| Formula | Symmetry | Case | Theory | Remark | Work function [eV] | lab value |
|---|---|---|---|---|---|---|
| AuCuSn2 | P-3m1 | (11-20) surface, 6.5 Å film | PBEsol | - | 4.4 | - |
| L12 TaCo3(111) | - | slab thickness = 6.2 Å | MS2 | - | 5.1 | - |
| HfZr5Au2Ag(100) | Fmm2 | slab thickness = 4.6 Å | r2SCAN | - | 3.8 | - |
| AuSn | - | (10-10) slab, around 12 Å in thickness | r²SCAN+rVV10+SOC | - | 4.5 | - |
| CoNiSi4(110) | I41/amd | slab thickness = 5.7 Å | PBE | - | 4.9 | - |
| AgAl | R-3m | (10-11) surface, 10.2 Å film | r2SCAN | - | 4.0 | - |
| TaMo4(0001) | R-3m | slab thickness = 9.1 Å | SCAN | - | 4.0 | - |
| HfSnO4(010) | Cmmm | slab thickness = 3.4 Å | PBE | - | 5.9 | - |
| Fe(111) | Fm-3m | slab thickness = 9.8 Å | SCAN | doubtful | 5.3 | Fe (Im-3m): work function = 4.3 eV (single crystal, (111) face) |
| Ti2SO | Imm2 | (010) surface, 12.2 Å film | PBEsol | doubtful: the cells may differ in a second way, such as a distortion that only some of them made, so their differences needn't come from the stated change | 3.6 | - |
| rhombohedral Bi | R-3m | (10-11) surface, 15.1 Å film | PBE | - | 4.2 | Bi (rhombohedral, R-3m): work function = 4.2 eV |
| fluorite-type NiSi2(111) | - | slab thickness = 18.7 Å | PBEsol | - | 4.6 | NiSi2 (Fm-3m): work function = 5.03 eV |
| CoAl6 | - | (001) slab, approximately 13 Å thick, with Ga on the outermost Al sites | r2SCAN | - | 4.2 | - |
| NiSi | - | (001) slab, around 11 Å in thickness | r2SCAN | - | 4.5 | - |
| BaSi2(11-20) | P6/mmm | slab thickness = 8.2 Å | LDA | - | 3.4 | - |
| RuIr2 | P-3m1 | (0001) surface, 20.1 Å film | PBEsol | - | 5.4 | - |